Crystal	Case	Method	Result
MoO₃(C₃H₄O₃)²⁻ ion in water solution	distorted trigonal bipyramidal, singlet, ligand bound by 1 alcohol O and 1 carboxyl O; ligand, in any protonation state: L-lactate	B3LYP-D4/C-PCM with no outer waters	ZPE correction 212.3 kJ mol⁻¹; coordination number of Mo 5
Ag(CN)₃²⁻ ion in water solution	trigonal planar, singlet, ligand bound by 3 C; ligand, in any protonation state: cyanide	B3LYP-D4/C-PCM with no outer waters	ZPE correction 53.2 kJ mol⁻¹; coordination number of Ag 3
CoF₄²⁻ ion in water solution	tetrahedral, quartet	B3LYP-D4/C-PCM with no outer waters	ZPE correction 13.3 kJ mol⁻¹; harmonic vibrational frequency for symmetric stretching of the bonds to cobalt 434 1/cm; coordination number of Co 4
aqueous [MoO(O2)3]²⁻	roughly pentagonal bipyramidal, singlet, ligand bound by 6 O; ligand, in any protonation state: peroxide	B3LYP-D4/C-PCM with no outer waters	ZPE correction 49.9 kJ mol⁻¹; coordination number of Mo 7